Simulation summary

At the r2SCAN on HSE06 geometries level, the zirconium–calcium complex (ZrAl–CaAl) in α-Al2O3 (charge +1, spin 1/2, about C1 symmetry, nucleus: Al with 6 O at 1.79 to 2.19 Å, 2.19 Å from the atom with the most spin) (remark: the isotropic part lacks core polarization) shows an a_iso(²⁷Al) of -17.7 MHz and an axial part b of the aluminum-27 hyperfine interaction (A∥ = A_iso + 2b) of 0.34 MHz.
At the r2SCAN on HSE06 geometries level, an iron atom occupying an aluminum lattice site (FeAl) in wurtzite AlN in No. 186 (charge 0, spin 5/2, about C3v symmetry, nucleus: Al with 4 N at 1.89 to 1.90 Å, 4.97 Å from the atom with the most spin) (remark: the isotropic part lacks core polarization) shows an a_iso(²⁷Al) of 0.43 MHz and an axial part b of the aluminum-27 hyperfine interaction (A∥ = A_iso + 2b) of 0.20 MHz.